First-principles data

isolated neutral N–Rh atom pair, lowest-energy state found, separate α and β spatial orbitals by scalar-relativistic MP2 (remark: unlike r2SCAN's) → net number of unpaired spins at a separation of 0.6 Å 0.00, net number of unpaired spins at a separation of 1.4 Å 0.00, net number of unpaired spins at a separation of 1.5 Å 0.00
isolated neutral Li–Kr atom pair, lowest-energy state found, separate α and β spatial orbitals by scalar-relativistic r2SCAN → net number of unpaired spins at a separation of 0.35 Å 1, net number of unpaired spins at a separation of 0.4 Å 1, net number of unpaired spins at a separation of 0.45 Å 1, net number of unpaired spins at a separation of 0.5 Å 1, net number of unpaired spins at a separation of 0.6 Å 1, net number of unpaired spins at a separation of 0.7 Å 1
isolated neutral Cr–Se atom pair, lowest-energy state found, separate α and β spatial orbitals by scalar-relativistic r2SCAN → net number of unpaired spins at a separation of 0.6 Å 0.00, net number of unpaired spins at a separation of 0.7 Å 2, net number of unpaired spins at a separation of 0.8 Å 2, net number of unpaired spins at a separation of 0.9 Å 2, net number of unpaired spins at a separation of 1 Å 4, net number of unpaired spins at a separation of 1.1 Å 6
isolated neutral Cl–Cd atom pair, lowest-energy state found, separate α and β spatial orbitals by scalar-relativistic r2SCAN → net number of unpaired spins at a separation of 1.3 Å 1, net number of unpaired spins at a separation of 1.4 Å 1, net number of unpaired spins at a separation of 1.5 Å 1, net number of unpaired spins at a separation of 1.6 Å 1, net number of unpaired spins at a separation of 1.8 Å 1, net number of unpaired spins at a separation of 2 Å 1
an isolated pair of neutral Sr and I atoms, lowest electronic state found, spin-unrestricted by scalar-relativistic r2SCAN → net number of unpaired spins at a separation of 1.4 Å 3, net number of unpaired spins at a separation of 1.6 Å 1, net number of unpaired spins at a separation of 1.8 Å 1, net number of unpaired spins at a separation of 2 Å 1, net number of unpaired spins at a separation of 2.2 Å 1, net number of unpaired spins at a separation of 2.4 Å 1
isolated neutral F–Al atom pair, lowest-energy state found, separate α and β spatial orbitals by scalar-relativistic r2SCAN → net number of unpaired spins at a separation of 0.9 Å 0.00, net number of unpaired spins at a separation of 1 Å 0.00, net number of unpaired spins at a separation of 1.1 Å 0.00, net number of unpaired spins at a separation of 1.2 Å 0.00, net number of unpaired spins at a separation of 1.3 Å 0.00, net number of unpaired spins at a separation of 1.4 Å 0.00
pair of neutral W atoms in vacuum, lowest-energy state found, separate α and β spatial orbitals by scalar-relativistic r2SCAN → net number of unpaired spins at a separation of 0.45 Å 0.00, net number of unpaired spins at a separation of 0.5 Å 2, net number of unpaired spins at a separation of 0.6 Å 2, net number of unpaired spins at a separation of 0.7 Å 2, net number of unpaired spins at a separation of 1.6 Å 0.00, net number of unpaired spins at a separation of 1.8 Å 0.00
isolated neutral S–Ga atom pair, lowest-energy state found, separate α and β spatial orbitals by scalar-relativistic LDA (remark: unlike r2SCAN's) → net number of unpaired spins at a separation of 0.35 Å 1
isolated neutral Kr–Pb atom pair, lowest-energy state found, separate α and β spatial orbitals by scalar-relativistic r2SCAN → net number of unpaired spins at a separation of 2.4 Å 2, net number of unpaired spins at a separation of 2.6 Å 2, net number of unpaired spins at a separation of 2.8 Å 2, net number of unpaired spins at a separation of 3 Å 2, net number of unpaired spins at a separation of 3.25 Å 2
isolated neutral P–Xe atom pair, lowest-energy state found, separate α and β spatial orbitals by scalar-relativistic LDA (remark: unlike r2SCAN's) → net number of unpaired spins at a separation of 0.35 Å 1
isolated neutral He–Ge atom pair, lowest-energy state found, separate α and β spatial orbitals by scalar-relativistic r2SCAN → net number of unpaired spins at a separation of 2.2 Å 2, net number of unpaired spins at a separation of 2.4 Å 2
isolated neutral Sc–Cu atom pair, lowest-energy state found, separate α and β spatial orbitals by scalar-relativistic CCSD(T) (remark: unlike r2SCAN's) → net number of unpaired spins at a separation of 1.8 Å 0.00, net number of unpaired spins at a separation of 2 Å 0.00, net number of unpaired spins at a separation of 2.2 Å 0.00
isolated neutral Pd–Hg atom pair, lowest-energy state found, separate α and β spatial orbitals by scalar-relativistic r2SCAN (remark: spin-contaminated, so the true ground state's may differ) → net number of unpaired spins at a separation of 0.5 Å 0.00, net number of unpaired spins at a separation of 1 Å 2, net number of unpaired spins at a separation of 1.2 Å 2
isolated neutral Ga–Br atom pair, lowest-energy state found, separate α and β spatial orbitals by scalar-relativistic r2SCAN → net number of unpaired spins at a separation of 0.6 Å 2, net number of unpaired spins at a separation of 0.7 Å 0.00, net number of unpaired spins at a separation of 0.8 Å 0.00, net number of unpaired spins at a separation of 0.9 Å 0.00, net number of unpaired spins at a separation of 1 Å 0.00, net number of unpaired spins at a separation of 1.1 Å 0.00
an isolated pair of neutral Fe and Xe atoms, lowest electronic state found, spin-unrestricted by scalar-relativistic r2SCAN → net number of unpaired spins at a separation of 2.2 Å 4, net number of unpaired spins at a separation of 2.4 Å 4, net number of unpaired spins at a separation of 2.6 Å 4, net number of unpaired spins at a separation of 2.8 Å 4, net number of unpaired spins at a separation of 3 Å 4, net number of unpaired spins at a separation of 3.25 Å 4
isolated neutral Mn–Sn atom pair, lowest-energy state found, separate α and β spatial orbitals by scalar-relativistic CCSD(T) (remark: unlike r2SCAN's) → net number of unpaired spins at a separation of 1.4 Å 1, net number of unpaired spins at a separation of 1.5 Å 3, net number of unpaired spins at a separation of 1.6 Å 3
isolated neutral Mo–Cs atom pair, lowest-energy state found, separate α and β spatial orbitals by scalar-relativistic r2SCAN → net number of unpaired spins at a separation of 1.4 Å 3, net number of unpaired spins at a separation of 1.5 Å 3, net number of unpaired spins at a separation of 1.6 Å 3, net number of unpaired spins at a separation of 1.8 Å 3, net number of unpaired spins at a separation of 2 Å 3, net number of unpaired spins at a separation of 2.2 Å 5
an isolated pair of neutral Mg and Ga atoms, lowest electronic state found, spin-unrestricted by scalar-relativistic CCSD(T) (remark: unlike r2SCAN's) → net number of unpaired spins at a separation of 1.8 Å 1
isolated neutral Pd–W atom pair, lowest-energy state found, separate α and β spatial orbitals by scalar-relativistic CCSD(T) (remark: unlike r2SCAN's) → net number of unpaired spins at a separation of 1.6 Å 2
an isolated pair of neutral N and Bi atoms, lowest electronic state found, spin-unrestricted by scalar-relativistic r2SCAN → net number of unpaired spins at a separation of 1.8 Å 0.00
isolated neutral Rb–Tl atom pair, lowest-energy state found, separate α and β spatial orbitals by scalar-relativistic r2SCAN → net number of unpaired spins at a separation of 0.8 Å 2, net number of unpaired spins at a separation of 0.9 Å 2, net number of unpaired spins at a separation of 1 Å 2, net number of unpaired spins at a separation of 1.1 Å 2, net number of unpaired spins at a separation of 1.2 Å 2, net number of unpaired spins at a separation of 1.3 Å 2
an isolated pair of neutral B and Lu atoms, lowest electronic state found, spin-unrestricted by scalar-relativistic Hartree-Fock (remark: unlike r2SCAN's) → net number of unpaired spins at a separation of 0.25 Å 4, net number of unpaired spins at a separation of 1.5 Å 2, net number of unpaired spins at a separation of 1.6 Å 4, net number of unpaired spins at a separation of 2 Å 4
isolated neutral Se–Y atom pair, lowest-energy state found, separate α and β spatial orbitals by scalar-relativistic LDA (remark: unlike r2SCAN's) → net number of unpaired spins at a separation of 1.4 Å 1, net number of unpaired spins at a separation of 1.5 Å 1
an isolated pair of neutral Ar and Fe atoms, lowest electronic state found, spin-unrestricted by scalar-relativistic LDA (remark: unlike r2SCAN's) → net number of unpaired spins at a separation of 1.8 Å 2
isolated neutral Zr–In atom pair, lowest-energy state found, separate α and β spatial orbitals by scalar-relativistic LDA (remark: unlike r2SCAN's) → net number of unpaired spins at a separation of 1.2 Å 3, net number of unpaired spins at a separation of 1.3 Å 3, net number of unpaired spins at a separation of 1.4 Å 3, net number of unpaired spins at a separation of 1.5 Å 1, net number of unpaired spins at a separation of 1.6 Å 1, net number of unpaired spins at a separation of 2 Å 1
isolated neutral Co–Au atom pair, lowest-energy state found, separate α and β spatial orbitals by scalar-relativistic Hartree-Fock (remark: unlike r2SCAN's) → net number of unpaired spins at a separation of 2.2 Å 4
isolated neutral C–Cu atom pair, lowest-energy state found, separate α and β spatial orbitals by scalar-relativistic Hartree-Fock (remark: unlike r2SCAN's) → net number of unpaired spins at a separation of 0.45 Å 3
isolated neutral Sn–Pt atom pair, lowest-energy state found, separate α and β spatial orbitals by scalar-relativistic r2SCAN → net number of unpaired spins at a separation of 1 Å 2, net number of unpaired spins at a separation of 1.1 Å 2, net number of unpaired spins at a separation of 1.2 Å 2, net number of unpaired spins at a separation of 1.3 Å 2, net number of unpaired spins at a separation of 1.4 Å 2, net number of unpaired spins at a separation of 1.5 Å 0.00
isolated neutral Mn–Zn atom pair, lowest-energy state found, separate α and β spatial orbitals by scalar-relativistic MP2 (remark: less sure, as one determinant describes the pair poorly; unlike r2SCAN's) → net number of unpaired spins at a separation of 1.2 Å 3
isolated neutral Zr–Ru atom pair, lowest-energy state found, separate α and β spatial orbitals by scalar-relativistic r2SCAN (remark: spin-contaminated, so the true ground state's may differ) → net number of unpaired spins at a separation of 0.4 Å 2, net number of unpaired spins at a separation of 0.8 Å 0.00, net number of unpaired spins at a separation of 1.3 Å 0.00, net number of unpaired spins at a separation of 1.4 Å 0.00, net number of unpaired spins at a separation of 1.5 Å 0.00, net number of unpaired spins at a separation of 1.6 Å 0.00
isolated neutral Mo–Rh atom pair, lowest-energy state found, separate α and β spatial orbitals by scalar-relativistic Hartree-Fock (remark: unlike r2SCAN's) → net number of unpaired spins at a separation of 0.4 Å 3, net number of unpaired spins at a separation of 0.45 Å 3, net number of unpaired spins at a separation of 0.7 Å 5
isolated neutral Co–Sr atom pair, lowest-energy state found, separate α and β spatial orbitals by scalar-relativistic ωB97M-V (remark: unlike r2SCAN's) → net number of unpaired spins at a separation of 2.2 Å 3